{"compound": "reactant complex of the gas-phase ligand exchange Hf(N(CH3)2)4 + Zn(C2H5)2 → Hf(N(CH3)2)3(C2H5) + Zn(N(CH3)2)(C2H5)", "system": "singlet", "method": "ωB97X-D3(BJ)", "scissile Hf–N bond distance [Å]": 2.09, "MBO(Hf–N) for the bond broken during the reaction": 0.87, "scissile Zn–C bond distance [Å]": 2.02, "MBO(Zn–C) for the bond broken during the reaction": 0.92, "Hf–C distance (bond formed in the reaction) [Å]": 3.12, "Mayer bond order of the new Hf–C bond made by the reaction": 0.15}